{"compound": "AgNiVO4", "space_group": "P4122", "method": "r²SCAN", "volume [Å3/atom]": 11.3}
{"compound": "Ag2HgGeTe3Se", "space_group": "No. 8", "method": "r2SCAN+rVV10", "formation energy per atom [eV/atom]": -0.12}
{"compound": "FeCo3Sb4", "space_group": "No. 12", "method": "r²SCAN", "modulus of rigidity (G) [GPa]": 58, "Young modulus [GPa]": 139}
{"compound": "Na2Li2Sr2CaSi2N6 (112)", "space_group": "No. 8", "method": "r²SCAN", "remark": "may be polar", "surface energy γ [J/m2]": 0.83}
{"compound": "HfPtGe (0001)", "space_group": "No. 186", "method": "r²SCAN", "remark": "may be polar", "surface energy γ [J/m2]": 1.61}
{"compound": "RaSiO3", "space_group": "C2/c", "system": "N on O's site", "method": "r2SCAN, against HSE06's band edges", "trap depth of the deepest defect level, relative to the nearest band edge [eV]": 2.37, "defect luminescence band maximum [eV]": 2.21, "classical barrier for nonradiative carrier capture [eV]": 1.05}
{"compound": "ordered OsSb0.5P3.5", "space_group": "No. 1", "method": "r2SCAN+rVV10", "volume [Å3/atom]": 17.4}
{"compound": "ScTiO3 (001)", "space_group": "No. 62", "method": "r²SCAN", "surface energy γ [J/m2]": 1.55}
{"compound": "ZnIn5Al3SnN10", "space_group": "No. 1", "method": "r²SCAN", "volumetric mass density [g/cc]": 6.06, "energy above the lowest-energy combination of other phases [meV/atom]": 29, "atomization energy per atom [eV/atom]": 4.30}
{"compound": "NaSnP", "space_group": "No. 160", "method": "r2SCAN+rVV10", "volume [Å3/atom]": 25.5}
{"compound": "In7SnCAs7S32", "space_group": "No. 1", "method": "HSE", "computed band gap Eg [eV]": 2.56}
{"compound": "ScZr2N3", "space_group": "No. 186", "method": "r²SCAN", "bulk modulus B0 [GPa]": 242}